{"compound": "orthorhombic TiMo3Se8", "space_group": "Pmm2, #25", "system": "selenium-site phosphorus (P_Se) (site 3 of 4), 1 in every 16 substituted", "method": "rVV10", "substitution energy [eV]": 1.09}
{"compound": "perovskite gadolinium orthochromite", "system": "oxygen-site nitrogen (N_O) (4-fold site), 1 in every 24 substituted", "method": "PBEsol+DMFT", "remark": "not the ground state", "largest lasting moment of a d shell in the paramagnet [μB]": 2.879, "largest instantaneous moment of a d shell [μB]": 3.030}
{"compound": "t-hafnium(IV) oxide", "system": "(100) facet, film thickness 7.1 Å", "method": "WC", "remark": "doubtful: it includes the strain energy of another functional's geometry", "surface energy [J/m²]": 1.15}
{"compound": "monoclinic Bi2Ge2O7", "space_group": "C2/m, #12", "system": "(110) facet, film thickness 17.0 Å", "method": "DFT (LDA)", "ionization potential [eV]": 6.51}
{"compound": "tetragonal Ti3Ru2", "space_group": "P4/mmm, #123", "system": "(101) facet, film thickness 11.9 Å", "method": "r²SCAN+rVV10", "surface energy [J/m²]": 3.13}
{"compound": "1T-TiSe2", "space_group": "P-3m1", "method": "hybrid DFT (HSE06)", "density of states within about 0.4 eV of the Fermi level [states/eV per atom]": 0.150}
{"compound": "ZrHg", "space_group": "P4/mmm", "method": "rSCAN", "density of states within about 0.4 eV of the Fermi level [states/eV per atom]": 0.926}
{"compound": "tetragonal HfZrMo", "space_group": "I4mm, #107", "method": "hybrid DFT (HSE06)", "calculated band gap [eV]": 0.00}
{"compound": "rhombohedral Sc7NiCl12", "space_group": "R-3, #148", "system": "neutral scandium self-interstitial (Sc_i), 40-site supercell", "method": "hybrid DFT (HSE06)", "calculated widest gap near the Fermi level [eV]": 0.579, "calculated gap between filled and empty levels [eV]": 0.579, "net spin moment of the cell [μB]": 3, "largest spin moment on one atom [μB]": 0.765}
{"compound": "rhombohedral ZnIn4P4S", "space_group": "R3m, #160", "system": "(11-20) facet, film thickness 4.1 Å", "method": "HSE12s", "electron affinity [eV]": 3.49}
{"compound": "r-TiAl2", "system": "titanium-site tungsten (W_Ti), 1 in every 8 substituted", "method": "r²SCAN-L", "density of states within about 0.4 eV of the Fermi level [states/eV per atom]": 0.489}
{"compound": "D022 VAl3", "space_group": "I4/mmm", "method": "HISS", "remark": "doubtful: the average over energy may be far from the value at the Fermi level itself, and can even change the other way", "density of states within about 0.4 eV of the Fermi level [states/eV per atom]": 0.193}
{"compound": "triclinic FrGaSSe", "space_group": "P-1, #2", "system": "(100) facet, film thickness 16.6 Å", "method": "DFT (r2SCAN)", "electron affinity [eV]": 2.59}
{"compound": "Fe2Al", "system": "(0001) film, about 10 Å thick ({111} on the underlying cubic axes)", "method": "DFT-PBEsol", "net moment [μB per atom]": 1.42}
{"compound": "copper metagermanate (CuGeO3)", "system": "neutral vacant oxygen site (Va_O) (site 2 of 3) in a sheet, 30-site supercell", "method": "hybrid DFT (HSE06)", "remark": "not the ground state", "calculated gap between filled and empty levels [eV]": 1.847, "net spin moment of the cell [μB]": 6, "largest spin moment on one atom [μB]": 0.756}
{"compound": "Ti3Ru", "space_group": "P4/mmm", "system": "(110) surface, 4.3 Å film", "method": "r²SCAN+SOC", "surface energy [J/m²]": 2.02}